DFT results

We ran PBEsol at r2SCAN's lattice on the C–S complex (C(O)–S(O)) in monoclinic HfO2 in P2_1/c (C1-symmetric defect at the 3-fold O site, q = +1) and found that its carbon–sulfur bond distance in the defect center is 1.716 Å.

We ran r²SCAN on C on O's site next to S on O's site in α-quartz SiO2 in P3221 (charge +1, C1 symmetry) and found that its carbon–sulfur bond distance in the defect center is 1.768 Å and its total spin moment m_spin is 1 μ_B.